Calculated properties

| formula | symmetry | case | functional | remark | result |
|---|---|---|---|---|---|
| hydroxyl-terminated MgO(111) with 13.1 bridging OH groups per square nanometer | - | surface O atom (bonded to 3 Mg, and to Ti of the adsorbate; 0.4 Å above the adsorbate-free surface's top heavy atom) beside intact adsorbed TiCl4, coverage 1.09 per nm² | r2SCAN ΔSCF on r2SCAN+rVV10 geometries | its lab check passed, but had no case like this; a bond of the surface opens | core-level O 1s binding energy (from the vacuum level of the adsorbate-free surface, calibrated to one measured line) 533.23 eV; core-level O 1s binding-energy shift (relative to the substrate's own line) 1.00 eV; initial-state part of the O 1s shift (relative to the substrate's own line) 1.86 eV; final-state (screening) part of the O 1s shift (relative to the substrate's own line) -0.86 eV |
| m-phase ZrO2 (P21/c) containing scandium at 6.25% and tantalum at 6.25% of all cations | - | stress-free, one quasi-random Zr28Sc2Ta2O64 cell | LDA | not checked against measurements | energy relative to the polar Pca21 phase -41.0 meV per formula unit |
| hydroxylated alpha-Al2O3 (0001) carrying 15.3 × 10¹⁴ bridging OH/cm² | - | band of the O-H stretch of OH bonded to two Al (the higher in wavenumber of 2 such; 2 modes per cell) at the reacting site before the step O-H* + MoOCl4 → O-MoOCl3* + HCl, 1.4 nm² cell | rev-vdW-DF2 | such values missed their lab check in r2SCAN+rVV10 | harmonic wavenumber (intensity-weighted mean) 3732 cm-1 |
| clean tungsten (110) surface | - | reaction SiMe3Cl → C3H8ClSi* + H* (by C-H scission; SiMe3Cl = chlorotrimethylsilane), 1.13 nm² cell | RPBE//r2SCAN+rVV10 | not checked against measurements | reaction energy (from the separated reactants to the adsorbed products) -0.07 eV |
| MoOCl2⁻ + Cl dissociation channel of electron attachment to an isolated MoOCl3 molecule | - | - | ωB97M-V//ωB97X-D3(BJ) | not checked against measurements | thermochemical threshold energy at 0 K 1.01 eV |
| V3B2 | P4/mbm | r2SCAN structure | LAK + Boltzmann transport with a constant mean free path | not checked against measurements | transverse orbital magnetoresistance Δρ/ρ (averaged over three axes, with field times mean free path at 100 T nm) 1.4 %; transverse orbital magnetoresistance Δρ/ρ (averaged over three axes, with field times mean free path at 1000 T nm) 31 %; longitudinal orbital magnetoresistance Δρ/ρ (averaged over three axes, with field times mean free path at 100 T nm) 0.39 %; longitudinal orbital magnetoresistance Δρ/ρ (averaged over three axes, with field times mean free path at 1000 T nm) 5.9 % |
| amorphous Si3N4 with 4.3 NH2 and 4.3 NH per nm² versus amorphous SiO2 with 4.1 OH per nm² | - | initial uptake of MoCl5 with no inhibitor, precursor at 10 Pa | transition-state theory on rev-vdW-DF2//r2SCAN+rVV10 (no better than guessing on published processes) | this method missed its lab check on sticking probabilities; first steps on ideal surfaces, not a film's selectivity; one patch of a glass that a learned potential made; the limits are for a further step that takes 1 s or no time; the slab has a lower form; this approach missed its lab check on selectivity; uptake on Si3N4 may be too high; uptake on SiO2 may be too low | lower limit of log10 of the uptake rate on Si3N4 over that on SiO2 (550 °C) 1.5; upper limit of log10 of the uptake rate on Si3N4 over that on SiO2 (550 °C) 2.5 |
| bond scission in a free SiCl(NH2) molecule to form SiCl and NH2 | - | - | B2GP-PLYP-D3(BJ)//ωB97X-D3(BJ) | not checked against measurements | bond dissociation energy at 0 K 4.45 eV |
| reaction NbH3Cp2* → NbH3(cyclo[CCHCHCHCH])(Cp)* + H* on Si-terminated NbSi2(10-12) | - | - | RPBE//rev-vdW-DF2 | this method puts whole depositions too far uphill | reaction energy (each species adsorbed separately) -0.31 eV |
| polar orthorhombic (Pca21) Hf0.5Zr0.5O2 with Dy on 6.25% of the cation sites and compensating vacancies on 1.56% of the O sites | - | stress-free, one quasi-random Hf15Zr15Dy2O63 cell, uniform polarization reversal with the polar and spacer layers swapping roles | r2SCAN+rVV10 | 4f levels left out | volume per cation site (at the transition state) 33.87 Å³; computed band gap (at the transition state) 4.08 eV |
| clean C54-TiSi2(001) | - | reaction Ru(chd)(CO)3 → Ru(CO)3* + chd* (with further changes of bonds; Ru(chd)(CO)3 = tricarbonyl(1,3-cyclohexadiene)ruthenium), 1.57 nm² cell | rev-vdW-DF2//r2SCAN+rVV10 | r2SCAN+rVV10 missed its lab check on barriers; a lower path may exist; includes a rearrangement of the surface; other bonds change too; the adsorbed molecule has a nearly broken bond; the slab has a lower form | activation barrier (from the adsorbed state) 0.72 eV |
| clean TiN(100) surface | - | tetrakis(dimethylamido)zirconium adsorbed, 1.16 nm² cell | transition-state theory on r2SCAN+rVV10 | not checked against measurements | Arrhenius activation energy of molecular desorption (250 °C) 3.08 eV; log10 of the prefactor of molecular desorption in s⁻¹ (250 °C) 23.9; log10 of the rate constant of molecular desorption in s⁻¹ (150 °C) -12.9; log10 of the rate constant of molecular desorption in s⁻¹ (250 °C) -5.8; log10 of the rate constant of molecular desorption in s⁻¹ (350 °C) -1.1; log10 of the rate constant of molecular desorption in s⁻¹ (450 °C) 2.3 |
| the aqueous half-reaction [Fe(CN)3(H2O)3] + e⁻ ⇌ [Fe(CN)3(H2O)3]⁻ | - | ligand, in any protonation state: cyanide | ωB97M-V/SMD//B3LYP-D4 with 12 explicit outer waters | the method's mean absolute error on like measurements is 0.19 V; a species may have a lower form | standard reduction potential vs SHE 0.61 V |
| SiO2 in a low-density amorphous state | - | one CH4 molecule, at one cell's lowest site, centred 3.5 Å from the nearest atom of the undisturbed glass, closest contact H to O 2.76 Å, at rest | r2SCAN+rVV10 | the glass is a bond-switching model | harmonic wavenumber of the guest with the glass held still (7th highest mode) 1310 cm-1; harmonic wavenumber of the guest with the glass held still (8th highest mode) 1310 cm-1; harmonic wavenumber of the guest with the glass held still (9th highest mode) 1310 cm-1; harmonic wavenumber of the guest with the glass held still (10th highest mode) 150 cm-1; harmonic wavenumber of the guest with the glass held still (11th highest mode) 130 cm-1 |
| wurtzite Al0.75Sc0.25N with Ca on 18.8% of the cation sites and compensating vacancies on 6.25% of the N sites | - | stress-free, one quasi-random Al27Sc12Ca9N45 cell, single domain | r2SCAN | not checked against measurements | piezoelectric constant e33 2.57 C/m²; piezoelectric constant e31 -0.46 C/m²; piezoelectric constant e15 -0.22 C/m²; piezoelectric constant e31,f of a clamped film -2.29 C/m² |
| isolated Zr⁰–Cd⁰ atom pair | - | lowest electronic state found, positive if the Cd end is positive | scalar-relativistic r2SCAN | - | dipole moment (1.3 Å apart) -5.88 D; dipole moment (1.4 Å apart) -5.78 D; dipole moment (1.5 Å apart) -5.47 D; dipole moment (1.6 Å apart) -2.67 D; dipole moment (1.8 Å apart) -2.23 D; dipole moment (2 Å apart) -1.68 D |